formula & space group & case & functional & remark & electron work function [eV] & observed \\
\hline
galena (PbS) & Fm-3m, cubic & (110) facet, slab thickness = 18.8 Å & DFT-PBEsol & - & 4.2 & PbS (Fm-3m): work function = 4.8 eV \\
tetragonal Al₂NbNi(100) & I-4m2, tetragonal & slab thickness = 5.7 Å & DFT-PBE & - & 4.2 & - \\
AlCu & - & (110) film, t ≈ 10 Å, outermost Al atoms replaced with Au & PBE+D3 & - & 4.9 & - \\
monoclinic As₂W(100) & C2/m, monoclinic & slab thickness = 8.0 Å & DFT-r2SCAN & - & 4.7 & - \\
tetragonal Mn₂NiZn(110) & P4/mmm, tetragonal & slab thickness = 4.1 Å & DFT-PBEsol & - & 4.1 & - \\
trigonal ILiNiO₆(11-20) & P312, trigonal & slab thickness = 7.5 Å & DFT-PBE & - & 7.1 & - \\
orthorhombic Ge₂NbSi₂Ti(110) & F222, orthorhombic & slab thickness = 8.5 Å & DFT-PBEsol & - & 4.2 & - \\
orthorhombic Al₃Cu₂In(110) & Fmm2, orthorhombic & slab thickness = 6.5 Å & WC & - & 4.3 & - \\
BiSb₃Se₂Te₄ & - & neutral antimony-on-selenium antisite (site 2 of 2) in a sheet, 20-atom supercell & HSEsol & doubtful & 5.3 & - \\
rock-salt HfN(001) & Fm-3m, cubic & slab thickness = 13.6 Å & DFT-PBE & - & 2.3 & HfN (Fm-3m): work function = 3.7 eV \\
layered LiO₂Ti(11-20) & R-3m, rhombohedral & slab thickness = 7.2 Å & DFT-PBEsol & - & 2.5 & - \\
orthorhombic NiSi(001) & Pnma, orthorhombic & slab thickness = 11.1 Å & DFT-PBE & - & 4.3 & NiSi (Pnma): work function = 4.82 eV \\
ScInN2 & P4/mmm & (110) surface, 6.8 Å film & revPBE & - & 3.6 & - \\
hexagonal AsPtSr(11-20) & P6₃/mmc, hexagonal & slab thickness = 8.6 Å & revPBE & - & 3.3 & - \\
trigonal Al₂CdPt(10-10) & P-3m1, trigonal & slab thickness = 14.2 Å & DFT-PBE & - & 3.8 & - \\
Ge₂NiPd & - & (100) film, ~9 Å thick, indexed on the ordered crystal's axes, outermost Ni replaced by Co & DFT-PBE & - & 4.3 & - \\
trigonal Al₃NiPt(11-20) & P3m1, trigonal & slab thickness = 8.3 Å & DFT-PBE & - & 4.7 & - \\
MnFeP2Te6 & R3 & sheet, 1 layer & HSEsol & doubtful: this k-mesh is coarse for a metal & 5.0 & - \\
Co3Ge2 & P-6m2 & (11-20) surface, 3.9 Å film & DFT-PBEsol & - & 4.8 & - \\
KHg2 & - & (110) film, about 9 Å thick, with Ag for the outermost Hg & DFT-PBEsol & - & 3.0 & - \\
AuMg₃ & - & (0001) film, approximately 8 Å thick & DFT-PBE & - & 3.3 & - \\
layered CoLiO₂(11-20) & - & slab thickness = 5.7 Å & DFT-PBE & - & 4.4 & CoLiO2 (R-3m): work function = 4.36 eV (p-type) \\
InGaS3 & C2/m & (001) surface, 14.0 Å film & DFT-PBEsol & - & 5.6 & - \\
HfSiTe & P4/nmm & (100) surface, 7.3 Å film & RPBE & - & 4.1 & - \\
AgCuNiSn & Pmn21 & (100) surface, 4.5 Å film & DFT (LDA) & - & 4.7 & - \\
Al₂GeI₂ & - & sheet & DFT (LDA) & - & 4.8 & - \\
orthorhombic NaO₂(010) & Pnnm, orthorhombic & slab thickness = 11.1 Å & DFT-PBEsol & - & 4.8 & - \\
VPt2 & - & (001) film, about 13 Å thick & vdW-DF & - & 5.1 & - \\
BP & - & S substituting for P in a sheet, 1 in 16 & DFT-r2SCAN & - & 4.1 & - \\
InBNSb & R3m & (11-20) surface, 5.4 Å film & DFT (LDA) & - & 4.7 & - \\
tetragonal CuO₂Sn & P4mm, tetragonal & sheet, 2-layer & PBE+D3(BJ) & doubtful: the k-mesh, or the interpolation on it, may be too coarse & 5.1 & - \\
InSe & - & lead replacing indium in a sheet, 1 out of 18 & DFT-PBE & - & 4.9 & - \\